Computed values

| formula | symmetry | theory | energy of mixing from PbS2 and PbSe2 in the Fd-3m structure [meV/atom] |
|---|---|---|---|
| ordered PbSe0.75S1.25 | Cm | HSE | 1.499 |